Computed values

compound, space group, system, functional, remark, result
HfZrO4, "Pc, #7", "(001) biaxial strain, ε = -0.5%", PBEsol, -, longest distance from O to its first shell of neighbours 2.234 Å; strain normal to the (001) plane 0.350 %
TiSi2O6, C2, +1% biaxial strain in the (100) plane, PBEsol, -, longest distance from O to its first shell of neighbours 1.806 Å
Al2O3, Pna21, -1% biaxial strain in the (001) plane, r2SCAN, -, longest distance from O to its first shell of neighbours 2.242 Å; strain normal to the (001) plane 0.679 %
YLuTa2O8, "P2, #3", -, PBE, doubtful, longest distance from O to its first shell of neighbours 2.250 Å